Calculations on Mg$_4$MnNbN$_6$ (C2) with r2SCAN meta-GGA yield a maximum on-site magnetic moment of 2.63 μ_B, a μ$_{0M}$ of 0.21 T, a spin polarization ratio at the Fermi energy (absolute value) of 67 % and a magnetic energy difference ΔE = E$_{other}$ − E$_{FM}$ (lowest-energy other order) of 21 meV per magnetic atom.
Calculations on RbCu$_9$HgMnSb$_4$S$_{13}$ (C2) with HSE06 hybrid DFT yield a formation energy per atom of -0.40 eV/atom.